At the ωB97M-V//ωB97X-D3(BJ) level, the abstraction InF3(g) + H(g) → InF2(g) + HF(g) (remark: this method missed its lab check on activation energies) shows an activation enthalpy at 298 K (from separated reactants, doublet path) of -1.9 kJ/mol. According to RPBE//rev-vdW-DF2, scission of surface-bound N2 to 2 surface-bound N atoms on the Al/Rh termination of RhAl(110) (remark: a much lower path may exist) has an activation barrier from the adsorbed reactant of 3.61 eV and an energy of the transition state relative to the gas-phase reactant of 3.45 eV. At the HSE06 + Boltzmann transport with a constant relaxation time level, HfRh3B (Pm-3m) (r2SCAN-relaxed structure) (remark: the same calculation in r2SCAN missed its lab check on Hall coefficients for a constant mean free path; its Fermi surface is small, so slight doping could change this greatly; it has a gap, or nearly one, in some functional, so may be no metal; the mean Hall coefficient's sign depends on the scattering that is assumed) shows an ordinary weak-field Hall coefficient at 295 K (negative if electron-like) of -347 ×10⁻¹⁰ m³/C. At the harmonic transition-state theory on rev-vdW-DF2 level, the reaction SiHI2* → SiI2* + H* on Ni/Si-terminated NiSi(010) (axes b < a < c) (remark: this method missed its lab check on barriers; the barrier may be far too high, as the path may not begin at the reactant's lowest pose) shows a log10 of the backward rate constant in s⁻¹ (300 °C, per site at unit coverages) of 3.9.